According to GGA-PBEsol, Cu4CrTe3Se (space group Cm) has a mean bond length between the Cr site and its 10 nearest neighbours of 2.728 Å.